Computed values

At the r2SCAN+rVV10 level, a freestanding (001)-oriented brookite (Pbca) TiO$_2$ film 6 cation layers thick (1 adsorbed H$_2$O per face per 50 Å² surface unit cell, indices based on a 9.2 × 5.4 × 5.1 Å unit cell) (remark: not checked against measurements) shows a layer-resolved ECoN averaged over both slab faces, cation layer 1 from the surface of 4.5, a layer-resolved ECoN averaged over both slab faces, cation layer 2 from the surface of 5.7 and a layer-resolved ECoN averaged over both slab faces, cation layer 3 from the surface of 5.7.
According to r2SCAN+rVV10, a free-standing (0001) film of 2 cation layers cut from wurtzite (P63mc) ZnO (2×2 cell, with 1 × (O²⁻ added on the positive face and O²⁻ taken off on the negative face) per 36 Å² cell, faces named by its polarization as cut) (remark: not checked against measurements; the film left that phase as it relaxed, and what it became depends on the search; the phase may yet survive in DFT) has an effective coordination number (ECoN) of cation layer 1 from the positive polar face of 3.3 and an effective coordination number (ECoN) of cation layer 2 from the positive polar face of 3.3.
According to r2SCAN+rVV10, a (110) slab in vacuum with 12 cation layers cleaved from bulk rock-salt GaN (space group Fm-3m) (without adsorbed species) (remark: not checked against measurements; it may have no barrier to the lower form; only metastable) has a layer-resolved ECoN averaged over both slab faces, cation layer 1 from the surface of 3.0, a layer-resolved ECoN averaged over both slab faces, cation layer 2 from the surface of 4.0, a layer-resolved ECoN averaged over both slab faces, cation layer 3 from the surface of 4.3, a layer-resolved ECoN averaged over both slab faces, cation layer 4 from the surface of 5.6, a layer-resolved ECoN averaged over both slab faces, cation layer 5 from the surface of 6.0 and a layer-resolved ECoN averaged over both slab faces, cation layer 6 from the surface of 6.0.
According to r2SCAN+rVV10, a free-standing (111) film of 4 cation layers cut from polar orthorhombic (Pca21) Hf0.5Zr0.5O2 (polar axis c, Hf and Zr in alternate planes, bare) (remark: not checked against measurements) has an effective coordination number (ECoN) of cation layer 1 from the positive polar face of 5.6, an effective coordination number (ECoN) of cation layer 2 from the positive polar face of 6.6, an effective coordination number (ECoN) of cation layer 3 from the positive polar face of 6.7 and an effective coordination number (ECoN) of cation layer 4 from the positive polar face of 5.7.
At the r2SCAN+rVV10 level, an unsupported 8-cation-layer ZrO$_2$ (110) slab cleaved from the cubic Fm-3m phase (H$_2$O coverage of 3 per 36 Å² on each side) (remark: not checked against measurements; the film left that phase as it relaxed, and what it became depends on the search) shows a layer-resolved ECoN averaged over both slab faces, cation layer 1 from the surface of 5.9, a layer-resolved ECoN averaged over both slab faces, cation layer 2 from the surface of 6.4, a layer-resolved ECoN averaged over both slab faces, cation layer 3 from the surface of 6.4 and a layer-resolved ECoN averaged over both slab faces, cation layer 4 from the surface of 6.4.
At the r2SCAN+rVV10 level, a free-standing (010) film of 5 cation layers cut from polar orthorhombic (Pmn21) HfO2 (indexed on a 3.4 × 5.1 × 3.8 Å cell, bare) (remark: not checked against measurements) shows an ECoN in cation layer 1 (numbered from the side with the higher vacuum level) of 5.1, an ECoN in cation layer 2 (numbered from the side with the higher vacuum level) of 6.2, an ECoN in cation layer 3 (numbered from the side with the higher vacuum level) of 6.4, an ECoN in cation layer 4 (numbered from the side with the higher vacuum level) of 6.4 and an ECoN in cation layer 5 (numbered from the side with the higher vacuum level) of 4.7.
At the r2SCAN+rVV10 level, a β-Ga$_2$O$_3$ film (C2/m phase, (010) orientation, free-standing, 10 cation layers) (7 adsorbed HF per face per 69 Å² surface unit cell, indices based on a 12.2 × 3.0 × 5.8 Å unit cell) (remark: not checked against measurements) shows a layer-resolved ECoN averaged over both slab faces, cation layer 1 from the surface of 5.5, a layer-resolved ECoN averaged over both slab faces, cation layer 2 from the surface of 4.9, a layer-resolved ECoN averaged over both slab faces, cation layer 3 from the surface of 4.9, a layer-resolved ECoN averaged over both slab faces, cation layer 4 from the surface of 4.9 and a layer-resolved ECoN averaged over both slab faces, cation layer 5 from the surface of 4.9.
At the r2SCAN+rVV10 level, a free-standing rutile (P42/mnm) SnO$_2$(110) slab with 4 cation layers (lateral cell dimensions optimized, as-cut areas used, no adsorbates) (remark: not checked against measurements) shows a layer-resolved ECoN averaged over both slab faces, cation layer 1 from the surface of 5.3 and a layer-resolved ECoN averaged over both slab faces, cation layer 2 from the surface of 6.0.
At the r2SCAN+rVV10 level, an isolated Al$_2$O$_3$($\bar{2}$01) slab of 4 cation layers built from the θ phase (C2/m) (Miller indices referred to a 11.8 × 2.9 × 5.6 Å cell, clean surface) (remark: not checked against measurements; the film left that phase as it relaxed, and what it became depends on the search) shows a layer-resolved ECoN averaged over both slab faces, cation layer 1 from the surface of 4.5 and a layer-resolved ECoN averaged over both slab faces, cation layer 2 from the surface of 4.6.